Relaxed structures from a DFT study of interstitial Ar in B4C (Cm)

They can include metastable forms and reference structures, such as a clean host or a free molecule. Learned potentials proposed many of the starting structures, and made any amorphous part.

A periodic cell (ArB96C24, charge +2), relaxed in HSE06 with forces of up to 0.31 eV/Å left:
121
Lattice="-4.8622 0 8.8409 -8.7521 -5.594 -0.0004 8.7521 -5.594 0.0004" pbc="T T T"
B 4.341 -8.388 0.001
C -7.057 -5.591 0.013
B 8.721 -5.593 0.007
B 4.344 -2.798 0.001
B 0.842 -9.754 0.539
B -3.538 -6.962 0.497
B 0.912 -7.046 0.492
B 5.222 -6.951 0.525
B -3.54 -4.223 0.498
B 5.226 -4.234 0.525
B 0.913 -4.137 0.492
B 0.842 -1.429 0.539
B -2.019 -9.316 1.34
B -2.04 -7.542 1.299
B 2.386 -6.503 1.342
B 2.388 -4.684 1.34
B -2.043 -3.644 1.3
B -2.019 -1.871 1.338
B -0.612 -10.281 1.423
B -4.962 -7.46 1.447
B 3.796 -7.498 1.443
B -6.418 -6.491 1.393
B -0.48 -6.534 1.379
B -6.418 -4.696 1.392
B -0.479 -4.646 1.376
B -4.965 -3.72 1.447
B 3.798 -3.683 1.443
B -0.613 -0.9 1.425
B -1.729 -5.585 1.919
B -3.387 -6.982 2.243
B -3.388 -4.2 2.243
B 0.876 -9.755 2.282
B 0.964 -7.028 2.284
B 5.299 -6.969 2.285
B 0.965 -4.153 2.285
B 5.3 -4.212 2.284
B 0.876 -1.427 2.281
B -2.563 -8.401 2.792
B -7.093 -5.591 2.843
B 1.848 -5.59 2.782
B -2.565 -2.78 2.793
B -4.377 -8.367 2.918
B -8.826 -5.591 2.904
C -2.824 -5.589 2.875
B -4.378 -2.814 2.918
B 0.082 -5.591 2.974
C 1.036 -8.38 3.11
C 5.423 -5.59 3.102
C 1.036 -2.801 3.11
B -0.297 -8.421 3.613
Ar -4.786 -5.593 3.619
B 4.091 -5.59 3.608
B -0.297 -2.76 3.613
C -1.639 -8.396 4.093
C 2.742 -5.59 4.094
C -1.639 -2.786 4.093
C -6.358 -5.591 4.257
C -5.14 -8.364 4.409
C -9.519 -5.59 4.411
B -2.35 -5.592 4.389
C -0.659 -5.592 4.45
B 6.27 -5.592 4.438
C -5.14 -2.818 4.41
B 1.882 -8.368 4.451
B 1.883 -2.816 4.451
B -1.613 -9.755 4.961
B -6.114 -6.967 5.027
B -1.561 -7.041 4.957
B 2.778 -6.954 4.957
B -6.111 -4.214 5.027
B 2.78 -4.228 4.956
B -1.56 -4.141 4.959
B -1.613 -1.428 4.96
B -4.477 -9.276 5.769
B -4.496 -7.471 5.756
B -8.868 -6.498 5.786
B -3.034 -6.494 5.818
B -0.07 -6.49 5.799
B -8.867 -4.689 5.784
B -3.033 -4.685 5.815
B -0.069 -4.696 5.795
B -4.496 -3.714 5.759
B -4.478 -1.911 5.767
B -3.058 -10.272 5.867
B -7.467 -7.525 5.911
B 1.34 -7.451 5.883
B -7.467 -3.656 5.912
B 1.341 -3.729 5.886
B -3.058 -0.908 5.869
B -1.542 -9.764 6.708
B -5.923 -6.98 6.728
B -1.519 -7.016 6.691
B 2.857 -6.958 6.706
B -5.925 -4.2 6.728
B -1.516 -4.166 6.693
B 2.858 -4.224 6.705
B -1.542 -1.418 6.707
B -5.025 -8.388 7.218
B -9.423 -5.591 7.222
B -0.641 -5.591 7.223
B -5.026 -2.792 7.219
B -6.818 -8.416 7.344
B -2.424 -5.591 7.296
B -6.819 -2.766 7.346
B -11.21 -5.591 7.352
C -1.38 -8.383 7.522
C -5.752 -5.59 7.539
C 3 -5.59 7.527
C -1.378 -2.798 7.521
B -7.121 -5.591 7.921
B -2.728 -8.423 7.966
B 1.647 -5.592 7.988
B -2.727 -2.759 7.965
C -4.062 -8.401 8.499
C -8.442 -5.591 8.488
C 0.305 -5.592 8.512
C -4.061 -2.781 8.499
C -7.54 -8.411 8.805
B -4.803 -5.592 8.776
C -3.121 -5.59 8.792
C -7.542 -2.769 8.806

A periodic cell (ArB96C24, charge +1, net moment 1 μB), relaxed in HSE06 with forces of up to 0.33 eV/Å left:
121
Lattice="-4.8622 0 8.8409 -8.7521 -5.594 -0.0004 8.7521 -5.594 0.0004" pbc="T T T"
C -7.055 -5.592 0.012
B 8.724 -5.593 0.009
B 0.842 -9.754 0.542
B -3.581 -6.967 0.501
B 0.905 -7.037 0.506
B 5.219 -6.95 0.518
B -3.589 -4.222 0.499
B 5.222 -4.238 0.519
B 0.911 -4.146 0.505
B 0.843 -1.431 0.541
B -2.026 -9.325 1.331
B -2.028 -7.55 1.285
B 2.395 -6.497 1.342
B 2.4 -4.69 1.341
B -2.037 -3.633 1.288
B -2.025 -1.864 1.331
B -0.613 -10.283 1.423
B 3.795 -7.488 1.443
B -6.419 -6.494 1.396
B -0.469 -6.514 1.424
B -6.42 -4.695 1.394
B -0.447 -4.667 1.43
B 3.798 -3.695 1.444
B -0.612 -0.9 1.426
B -4.975 -7.482 1.454
B -4.979 -3.701 1.454
B -1.88 -5.541 1.59
B -3.393 -6.992 2.232
B -3.399 -4.19 2.235
B 0.878 -9.755 2.286
B 0.976 -7.016 2.297
B 5.297 -6.967 2.279
B 0.984 -4.165 2.301
B 5.3 -4.215 2.278
B 0.878 -1.427 2.286
B -2.559 -8.402 2.779
B -7.089 -5.591 2.848
C -2.808 -5.589 2.79
B 1.879 -5.592 2.792
B -2.565 -2.778 2.783
B -4.374 -8.369 2.92
B -8.824 -5.591 2.906
B -4.378 -2.81 2.922
B 0.123 -5.591 2.971
C 1.048 -8.382 3.115
C 5.434 -5.59 3.091
C 1.048 -2.799 3.117
B -0.289 -8.416 3.604
Ar -4.773 -5.592 3.601
B 4.108 -5.59 3.606
B -0.289 -2.766 3.607
C -1.633 -8.402 4.08
C 2.77 -5.591 4.109
C -1.634 -2.781 4.079
C -6.344 -5.592 4.26
B -2.321 -5.591 4.312
C -5.134 -8.362 4.419
C -9.517 -5.591 4.411
C -0.646 -5.591 4.422
B 6.27 -5.593 4.434
C -5.135 -2.82 4.419
B 1.89 -8.375 4.459
B 1.892 -2.809 4.459
B -1.557 -7.039 4.934
B -1.555 -4.144 4.937
B -1.611 -9.757 4.956
B -6.109 -6.956 5.047
B 2.786 -6.958 4.963
B -6.105 -4.225 5.045
B 2.788 -4.225 4.963
B -1.611 -1.427 4.955
B -4.475 -9.265 5.775
B -4.5 -7.457 5.769
B -8.865 -6.498 5.79
B -3.027 -6.49 5.791
B -0.067 -6.49 5.783
B -8.864 -4.691 5.787
B -3.027 -4.689 5.79
B -0.065 -4.695 5.78
B -4.5 -3.728 5.772
B -4.476 -1.921 5.774
B -3.061 -10.272 5.861
B -7.463 -7.521 5.917
B 1.345 -7.453 5.88
B -7.464 -3.662 5.917
B 1.346 -3.727 5.882
B -3.063 -0.91 5.863
B -1.548 -9.765 6.7
B -1.519 -7.014 6.671
B 2.859 -6.964 6.71
B -1.516 -4.169 6.674
B 2.861 -4.218 6.709
B -1.548 -1.419 6.699
B -5.938 -6.956 6.763
B -5.94 -4.224 6.761
B -5.026 -8.377 7.225
B -9.427 -5.592 7.212
B -0.638 -5.592 7.203
B -5.028 -2.804 7.226
B -6.821 -8.412 7.343
B -11.215 -5.592 7.341
B -2.417 -5.591 7.28
B -6.822 -2.772 7.343
C -1.39 -8.379 7.51
C 3.002 -5.59 7.529
C -1.387 -2.804 7.511
C -5.815 -5.589 7.607
B -2.735 -8.411 7.969
B 1.647 -5.591 7.982
B -2.732 -2.771 7.969
B -7.087 -5.589 8.369
C -4.063 -8.398 8.51
C -8.529 -5.594 8.495
C 0.302 -5.594 8.499
C -4.061 -2.784 8.508
C -7.544 -8.417 8.802
B -0.535 -8.38 8.836
B -4.774 -5.592 8.782
C -3.104 -5.591 8.791
C -7.548 -2.768 8.801
B -0.528 -2.807 8.837

A periodic cell (ArB96C24), relaxed in HSE06 with forces of up to 0.40 eV/Å left:
121
Lattice="-4.8622 0 8.8409 -8.7521 -5.594 -0.0004 8.7521 -5.594 0.0004" pbc="T T T"
C -7.054 -5.594 0.011
B 8.725 -5.595 0.01
B 0.84 -9.753 0.544
B -3.6 -6.961 0.498
B 0.904 -7.029 0.512
B 5.217 -6.952 0.512
B -3.634 -4.237 0.489
B 0.913 -4.155 0.511
B 5.218 -4.242 0.517
B 0.844 -1.433 0.543
B -2.034 -9.34 1.33
B -2.004 -7.574 1.285
B 2.404 -6.491 1.342
B 2.411 -4.694 1.343
B -2.038 -3.603 1.285
B -2.029 -1.853 1.334
B -0.615 -10.287 1.424
B 3.794 -7.477 1.443
B -6.417 -6.498 1.397
B -0.472 -6.533 1.442
B -6.422 -4.694 1.395
B 3.8 -3.702 1.443
B -0.612 -0.899 1.426
B -4.976 -7.494 1.455
B -1.891 -5.455 1.466
B -0.418 -4.664 1.468
B -4.989 -3.687 1.455
B -3.385 -6.999 2.215
B -3.403 -4.182 2.222
B 0.877 -9.757 2.287
B 0.988 -7.012 2.297
B 5.289 -6.962 2.277
B 1.005 -4.168 2.307
B 5.293 -4.22 2.275
B 0.879 -1.428 2.287
C -2.802 -5.588 2.735
B -2.556 -8.41 2.769
B 1.893 -5.595 2.796
B -2.569 -2.769 2.775
B -4.368 -8.366 2.919
B -8.823 -5.593 2.906
B -7.087 -5.592 2.85
B -4.379 -2.81 2.921
B 0.141 -5.595 2.968
C 1.054 -8.383 3.115
C 5.435 -5.591 3.089
C 1.055 -2.798 3.122
B -0.288 -8.411 3.591
Ar -4.764 -5.591 3.584
B 4.109 -5.591 3.596
B -0.286 -2.769 3.602
C -1.63 -8.407 4.074
C 2.781 -5.592 4.118
C -1.633 -2.778 4.07
C -6.336 -5.593 4.26
B -2.31 -5.589 4.269
C -5.13 -8.362 4.422
C -9.518 -5.592 4.409
C -0.639 -5.592 4.412
B 6.268 -5.594 4.431
C -5.133 -2.82 4.423
B 1.893 -8.38 4.461
B 1.899 -2.805 4.464
B -1.558 -7.037 4.921
B -1.555 -4.146 4.925
B -1.61 -9.759 4.953
B 2.787 -6.961 4.966
B 2.792 -4.223 4.966
B -1.61 -1.427 4.952
B -6.102 -6.951 5.056
B -6.1 -4.232 5.052
B -4.474 -9.26 5.779
B -4.504 -7.45 5.775
B -8.863 -6.5 5.789
B -3.027 -6.487 5.777
B -0.067 -6.491 5.776
B -8.862 -4.694 5.786
B -3.026 -4.69 5.778
B -0.065 -4.695 5.773
B -4.505 -3.735 5.777
B -4.477 -1.927 5.777
B -3.061 -10.273 5.859
B -7.46 -7.519 5.92
B 1.345 -7.457 5.878
B -7.462 -3.667 5.918
B 1.349 -3.726 5.882
B -3.063 -0.912 5.861
B -1.546 -9.769 6.697
B -1.523 -7.012 6.66
B 2.858 -6.968 6.712
B -1.519 -4.17 6.665
B 2.862 -4.215 6.712
B -1.547 -1.419 6.695
B -5.949 -6.939 6.783
B -5.952 -4.243 6.781
B -5.029 -8.371 7.229
B -9.414 -5.596 7.211
B -0.64 -5.593 7.194
B -5.032 -2.812 7.229
B -6.821 -8.411 7.346
B -11.211 -5.593 7.336
B -2.418 -5.592 7.273
B -6.826 -2.776 7.344
C -1.397 -8.376 7.501
C 3 -5.591 7.531
C -1.39 -2.807 7.506
C -5.866 -5.589 7.644
B -2.738 -8.407 7.969
B 1.645 -5.591 7.986
B -2.732 -2.777 7.972
C -4.062 -8.398 8.515
C -8.561 -5.595 8.501
C 0.296 -5.596 8.492
C -4.06 -2.788 8.512
B -7.072 -5.578 8.619
C -7.54 -8.422 8.806
B -0.545 -8.379 8.836
B -4.783 -5.594 8.784
C -3.102 -5.593 8.791
C -7.555 -2.767 8.799
B -0.526 -2.805 8.836

A periodic cell (ArB96C24, charge -1, net moment 1 μB), relaxed in HSE06 with forces of up to 0.44 eV/Å left:
121
Lattice="-4.8622 0 8.8409 -8.7521 -5.594 -0.0004 8.7521 -5.594 0.0004" pbc="T T T"
B -0.027 -11.172 0.018
B 4.342 -8.37 0
C -7.049 -5.584 0.011
B 0.854 -9.748 0.545
B 0.886 -7.046 0.537
B -3.645 -6.944 0.507
B 5.199 -6.917 0.522
B -3.558 -4.201 0.512
B 5.189 -4.239 0.515
B 0.878 -4.145 0.507
B 0.835 -1.422 0.546
B -2.075 -9.366 1.347
B -2.086 -7.617 1.296
B 2.406 -6.483 1.333
B 2.369 -4.698 1.349
B -2 -3.519 1.274
B -2.059 -1.79 1.337
B -0.613 -10.267 1.441
B 3.792 -7.472 1.446
B -6.429 -6.491 1.397
B -6.408 -4.689 1.39
B -0.553 -4.471 1.356
B 3.757 -3.705 1.444
B -0.617 -0.876 1.436
B -5.006 -7.493 1.455
B -4.96 -3.687 1.458
B -1.679 -5.831 1.576
B -0.457 -6.977 1.678
B -3.414 -6.998 2.227
B -3.344 -4.18 2.208
B 0.9 -9.742 2.3
B 1.08 -7.104 2.321
B 5.27 -6.942 2.287
B 0.922 -4.178 2.275
B 5.248 -4.225 2.286
B 0.872 -1.427 2.29
C -2.768 -5.597 2.728
B -2.622 -8.427 2.806
B 1.829 -5.594 2.776
B -2.567 -2.743 2.773
B -4.403 -8.373 2.924
B -8.813 -5.582 2.913
B -7.082 -5.59 2.855
B -0.011 -5.604 2.884
B -4.364 -2.816 2.925
C 5.408 -5.583 3.119
C 1.047 -2.809 3.12
C 1.154 -8.42 3.161
B -0.296 -8.19 3.151
Ar -4.75 -5.585 3.587
B 4.066 -5.591 3.588
B -0.301 -2.784 3.575
C -1.558 -8.389 3.989
C 2.732 -5.593 4.101
C -1.635 -2.763 4.077
C -6.324 -5.59 4.266
B -2.325 -5.599 4.281
B -2.467 -11.163 4.435
C -5.148 -8.368 4.423
C -9.502 -5.575 4.409
C -0.662 -5.591 4.402
C -5.113 -2.818 4.441
B -6.84 -2.809 4.492
B 1.886 -2.809 4.463
B -1.553 -9.714 4.912
B -1.548 -7.055 4.889
B -1.57 -4.144 4.921
B 2.792 -6.962 4.968
B 2.778 -4.231 4.964
B -1.596 -1.409 4.956
B -6.098 -6.958 5.051
B -6.081 -4.236 5.078
B -3.03 -10.246 5.85
B -4.475 -9.268 5.775
B -4.506 -7.461 5.772
B -8.848 -6.485 5.794
B -3.025 -6.503 5.769
B -0.067 -6.493 5.762
B -8.839 -4.678 5.784
B -3.031 -4.698 5.781
B -0.076 -4.697 5.765
B -4.494 -3.729 5.793
B -4.461 -1.911 5.783
B -7.459 -7.516 5.918
B 1.352 -7.456 5.881
B -7.445 -3.664 5.937
B 1.338 -3.725 5.882
B -3.04 -0.888 5.868
B -1.52 -7.019 6.646
B -1.517 -9.751 6.689
B 2.864 -6.961 6.715
B -1.53 -4.173 6.661
B 2.854 -4.218 6.712
B -1.525 -1.4 6.702
B -5.945 -6.949 6.78
B -5.943 -4.239 6.802
B -5.031 -8.381 7.228
B -9.366 -5.572 7.227
B -0.654 -5.593 7.182
B -5.022 -2.799 7.236
B -6.832 -8.412 7.348
B -11.184 -5.576 7.34
B -2.438 -5.607 7.269
B -6.817 -2.759 7.356
C -1.38 -8.369 7.509
C 2.991 -5.585 7.543
C -1.398 -2.802 7.496
C -5.842 -5.607 7.639
B -2.723 -8.397 7.978
B 1.63 -5.591 7.991
B -2.735 -2.769 7.975
C -4.054 -8.406 8.5
C -8.484 -5.58 8.532
C 0.274 -5.581 8.48
C -4.058 -2.767 8.514
B -6.986 -5.635 8.675
C -7.574 -8.43 8.804
B -4.805 -5.577 8.791
C -3.14 -5.607 8.795
B -0.558 -2.802 8.839
C -7.548 -2.714 8.811

A periodic cell (ArB96C24, charge -2), relaxed in HSE06 with forces of up to 0.18 eV/Å left:
121
Lattice="-4.8622 0 8.8409 -8.7521 -5.594 -0.0004 8.7521 -5.594 0.0004" pbc="T T T"
B -0.029 -11.165 0.023
B 4.345 -8.373 0
C -7.05 -5.58 0.015
B 4.298 -2.803 0.003
B -3.66 -6.956 0.518
B 5.199 -6.919 0.519
B -3.551 -4.209 0.51
B 5.182 -4.247 0.52
B 0.896 -4.119 0.505
B 0.834 -1.414 0.547
B 0.85 -9.74 0.55
B 0.871 -7.032 0.564
B -2.083 -7.621 1.307
B 2.41 -6.466 1.337
B 2.371 -4.684 1.345
B -0.533 -4.448 1.339
B -1.989 -3.516 1.267
B -2.06 -1.787 1.335
B -0.623 -10.265 1.447
B -2.101 -9.383 1.355
B 3.793 -7.469 1.444
B -6.434 -6.492 1.4
B -6.41 -4.687 1.391
B 3.745 -3.706 1.442
B -0.618 -0.873 1.438
B -5.018 -7.504 1.454
B -4.955 -3.689 1.454
B -1.609 -5.825 1.567
B -0.474 -7.076 1.764
B -3.416 -7.004 2.222
B -3.331 -4.187 2.202
B 0.903 -9.729 2.303
B 1.115 -7.087 2.325
B 5.27 -6.944 2.285
B 0.918 -4.164 2.266
B 5.226 -4.233 2.287
B 0.868 -1.423 2.294
C -2.755 -5.603 2.717
B -2.637 -8.446 2.813
B -0.038 -5.627 2.842
B 1.837 -5.588 2.762
B -2.566 -2.745 2.768
B -4.404 -8.374 2.928
B -8.815 -5.577 2.914
B -7.085 -5.585 2.856
B -4.362 -2.818 2.92
B -0.329 -8.183 3.069
C 5.403 -5.591 3.124
C 1.056 -2.803 3.127
C 1.153 -8.412 3.155
Ar -4.726 -5.584 3.576
B 4.057 -5.581 3.576
B -0.3 -2.8 3.552
C -1.564 -8.406 3.99
C 2.729 -5.586 4.104
C -1.63 -2.766 4.07
C -6.309 -5.589 4.26
B -2.321 -5.605 4.272
B -2.466 -11.166 4.437
C -5.148 -8.366 4.429
C -9.501 -5.576 4.412
C -0.661 -5.595 4.391
C -5.116 -2.817 4.438
B -6.854 -2.811 4.486
B 1.888 -2.804 4.47
B -1.554 -9.715 4.915
B -1.549 -7.069 4.88
B -1.568 -4.15 4.915
B 2.787 -6.96 4.963
B 2.78 -4.227 4.968
B -1.591 -1.413 4.954
B -6.096 -6.954 5.057
B -6.08 -4.233 5.077
B -4.474 -9.266 5.783
B -4.506 -7.459 5.776
B -8.847 -6.486 5.797
B -3.023 -6.505 5.764
B -0.07 -6.495 5.754
B -8.84 -4.68 5.788
B -3.03 -4.7 5.776
B -0.077 -4.699 5.76
B -4.495 -3.728 5.791
B -4.464 -1.911 5.78
B -3.029 -10.252 5.854
B -7.457 -7.514 5.924
B 1.349 -7.456 5.877
B -7.445 -3.664 5.935
B 1.338 -3.723 5.886
B -3.038 -0.892 5.868
B -1.522 -7.021 6.641
B -1.518 -9.755 6.694
B 2.861 -6.959 6.712
B -1.532 -4.176 6.656
B 2.854 -4.214 6.717
B -1.522 -1.405 6.702
B -5.943 -6.944 6.788
B -5.947 -4.238 6.803
B -5.031 -8.377 7.236
B -9.358 -5.578 7.235
B -0.657 -5.597 7.175
B -5.024 -2.795 7.233
B -11.183 -5.579 7.343
B -2.441 -5.609 7.265
B -6.833 -8.41 7.357
B -6.818 -2.758 7.353
C -1.387 -8.371 7.512
C 2.987 -5.584 7.547
C -1.397 -2.807 7.492
C -5.839 -5.6 7.644
B -2.725 -8.38 8
B 1.626 -5.586 7.998
B -2.728 -2.767 7.987
C -4.058 -8.396 8.51
C -8.478 -5.593 8.543
C 0.267 -5.584 8.475
C -4.056 -2.745 8.505
B -6.97 -5.665 8.705
C -7.574 -8.429 8.818
C -3.15 -5.591 8.784
B -4.792 -5.528 8.79
C -7.546 -2.714 8.808

A periodic cell (ArB96C24, charge +2), relaxed in DD-RSH-CAM with forces of up to 0.30 eV/Å left:
121
Lattice="-4.8622 0 8.8409 -8.7521 -5.594 -0.0004 8.7521 -5.594 0.0004" pbc="T T T"
B 4.341 -8.388 0
C -7.056 -5.591 0.012
B 8.722 -5.593 0.006
B 0.841 -9.753 0.539
B -3.539 -6.96 0.497
B 0.912 -7.048 0.492
B 5.222 -6.949 0.525
B -3.541 -4.224 0.499
B 5.225 -4.235 0.524
B 0.912 -4.136 0.492
B 0.842 -1.43 0.538
B -2.019 -9.318 1.34
B -2.041 -7.542 1.299
B 2.386 -6.503 1.341
B 2.388 -4.683 1.339
B -2.044 -3.644 1.3
B -2.019 -1.87 1.337
B -0.613 -10.281 1.422
B -4.964 -7.46 1.446
B 3.795 -7.497 1.443
B -6.417 -6.492 1.393
B -0.481 -6.535 1.379
B -6.417 -4.696 1.391
B -0.479 -4.644 1.375
B -4.966 -3.72 1.447
B 3.797 -3.684 1.443
B -0.613 -0.9 1.425
B -1.731 -5.585 1.92
B -3.388 -6.981 2.245
B -3.389 -4.201 2.245
B 0.878 -9.754 2.283
B 0.965 -7.03 2.285
B 5.299 -6.968 2.286
B 0.965 -4.152 2.286
B 5.3 -4.214 2.285
B 0.877 -1.428 2.282
B -2.563 -8.401 2.793
B -7.092 -5.591 2.844
B 1.848 -5.59 2.783
B -2.565 -2.78 2.794
B -4.378 -8.368 2.92
B -8.827 -5.591 2.906
C -2.825 -5.588 2.876
B -4.379 -2.813 2.921
B 0.081 -5.591 2.978
C 1.037 -8.381 3.11
C 5.425 -5.59 3.102
C 1.038 -2.8 3.11
B -0.297 -8.42 3.613
Ar -4.787 -5.593 3.617
B 4.092 -5.59 3.609
B -0.296 -2.761 3.613
C -1.64 -8.396 4.093
C 2.742 -5.59 4.094
C -1.639 -2.786 4.092
C -6.359 -5.591 4.257
C -5.139 -8.364 4.408
C -9.518 -5.59 4.41
B -2.351 -5.592 4.388
C -0.661 -5.592 4.449
B 6.271 -5.592 4.437
C -5.14 -2.818 4.409
B 1.884 -2.815 4.449
B 1.882 -8.368 4.45
B -1.614 -9.754 4.961
B -6.114 -6.965 5.026
B -1.563 -7.042 4.957
B 2.777 -6.953 4.956
B -6.11 -4.216 5.026
B 2.779 -4.23 4.956
B -1.561 -4.14 4.958
B -1.613 -1.429 4.96
B -4.477 -9.276 5.769
B -4.495 -7.471 5.755
B -8.867 -6.498 5.786
B -3.035 -6.495 5.818
B -0.07 -6.49 5.798
B -8.867 -4.689 5.783
B -3.035 -4.684 5.815
B -0.069 -4.696 5.794
B -4.496 -3.715 5.759
B -4.477 -1.91 5.767
B -3.058 -10.271 5.867
B -7.467 -7.524 5.911
B 1.34 -7.45 5.883
B -7.467 -3.657 5.912
B 1.34 -3.73 5.885
B -3.059 -0.909 5.869
B -1.541 -9.763 6.709
B -5.922 -6.979 6.729
B -1.518 -7.018 6.692
B 2.858 -6.956 6.706
B -5.924 -4.201 6.728
B -1.516 -4.165 6.693
B 2.859 -4.225 6.705
B -1.54 -1.419 6.707
B -5.025 -8.388 7.219
B -9.422 -5.591 7.223
B -0.641 -5.591 7.224
B -5.026 -2.792 7.22
B -6.819 -8.416 7.346
B -2.425 -5.591 7.297
B -6.819 -2.766 7.348
B -11.21 -5.591 7.355
C -1.378 -8.383 7.522
C -5.752 -5.59 7.538
C 3.002 -5.59 7.527
C -1.377 -2.798 7.521
B -7.12 -5.591 7.923
B -2.727 -8.423 7.966
B 1.648 -5.591 7.988
B -2.726 -2.759 7.965
C -4.063 -8.401 8.498
C -8.442 -5.591 8.487
C 0.305 -5.592 8.511
C -4.061 -2.781 8.498
C -7.541 -8.412 8.803
B -4.804 -5.592 8.774
C -3.121 -5.59 8.79
C -7.542 -2.769 8.804
B -0.518 -2.798 8.84

A periodic cell (ArB96C24, charge +1, net moment 1 μB), relaxed in DD-RSH-CAM with forces of up to 0.32 eV/Å left:
121
Lattice="-4.8622 0 8.8409 -8.7521 -5.594 -0.0004 8.7521 -5.594 0.0004" pbc="T T T"
C -7.055 -5.592 0.011
B 8.725 -5.593 0.008
B 0.842 -9.752 0.542
B -3.582 -6.965 0.501
B 0.904 -7.039 0.505
B 5.218 -6.948 0.517
B -3.589 -4.225 0.499
B 5.221 -4.239 0.518
B 0.91 -4.144 0.505
B 0.843 -1.432 0.541
B -2.026 -9.326 1.331
B -2.029 -7.55 1.285
B 2.395 -6.498 1.342
B 2.4 -4.69 1.341
B -2.037 -3.633 1.288
B -2.024 -1.863 1.331
B -0.613 -10.282 1.423
B 3.794 -7.487 1.443
B -6.418 -6.495 1.396
B -0.47 -6.516 1.423
B -6.419 -4.695 1.394
B -0.448 -4.665 1.429
B 3.797 -3.696 1.444
B -0.613 -0.901 1.426
B -4.976 -7.481 1.454
B -4.98 -3.702 1.454
B -1.883 -5.541 1.592
B -3.394 -6.991 2.234
B -3.4 -4.192 2.238
B 0.88 -9.754 2.287
B 0.976 -7.018 2.298
B 5.297 -6.965 2.28
B 0.985 -4.163 2.302
B 5.3 -4.216 2.279
B 0.879 -1.428 2.286
B -2.559 -8.402 2.781
C -2.809 -5.589 2.792
B 1.879 -5.592 2.794
B -2.565 -2.778 2.784
B -4.375 -8.369 2.923
B -8.824 -5.591 2.908
B -7.088 -5.591 2.85
B -4.379 -2.81 2.924
B 0.121 -5.591 2.974
C 1.049 -8.382 3.115
C 5.436 -5.59 3.091
C 1.049 -2.799 3.118
B -0.289 -8.415 3.603
Ar -4.773 -5.592 3.6
B 4.108 -5.59 3.606
B -0.288 -2.766 3.607
C -1.633 -8.402 4.079
C 2.77 -5.591 4.109
C -1.634 -2.781 4.078
C -6.345 -5.592 4.261
B -2.322 -5.591 4.312
C -5.133 -8.362 4.417
C -9.517 -5.591 4.41
C -0.647 -5.591 4.421
B 6.271 -5.593 4.432
C -5.134 -2.82 4.418
B 1.891 -8.375 4.457
B 1.893 -2.809 4.458
B -1.558 -7.041 4.934
B -1.556 -4.142 4.937
B -1.612 -9.755 4.955
B -6.109 -6.954 5.046
B 2.785 -6.956 4.963
B -6.105 -4.227 5.044
B 2.788 -4.227 4.963
B -1.611 -1.429 4.954
B -4.475 -9.266 5.775
B -4.499 -7.456 5.769
B -8.864 -6.499 5.789
B -3.029 -6.491 5.792
B -0.067 -6.491 5.782
B -8.863 -4.691 5.786
B -3.028 -4.688 5.79
B -0.065 -4.695 5.779
B -4.5 -3.729 5.772
B -4.476 -1.921 5.773
B -3.062 -10.271 5.86
B -7.464 -7.521 5.916
B 1.344 -7.452 5.879
B -7.464 -3.662 5.916
B 1.345 -3.728 5.882
B -3.063 -0.911 5.862
B -1.546 -9.764 6.701
B -1.519 -7.015 6.672
B 2.86 -6.963 6.711
B -1.516 -4.168 6.675
B 2.862 -4.22 6.71
B -1.546 -1.42 6.7
B -5.938 -6.955 6.763
B -5.94 -4.225 6.761
B -5.026 -8.377 7.227
B -9.426 -5.591 7.212
B -0.638 -5.592 7.205
B -5.028 -2.804 7.227
B -6.822 -8.412 7.345
B -11.215 -5.592 7.343
B -2.418 -5.591 7.283
B -6.823 -2.772 7.345
C -1.389 -8.379 7.51
C 3.004 -5.59 7.529
C -1.386 -2.803 7.511
C -5.814 -5.589 7.606
B -2.734 -8.411 7.969
B 1.648 -5.591 7.983
B -2.731 -2.771 7.969
B -7.086 -5.589 8.368
C -4.063 -8.399 8.509
C -8.528 -5.594 8.494
C 0.302 -5.594 8.499
C -4.061 -2.784 8.508
C -7.544 -8.417 8.801
B -0.534 -8.38 8.835
B -4.774 -5.592 8.78
C -3.105 -5.591 8.789
C -7.548 -2.767 8.799
B -0.528 -2.807 8.836
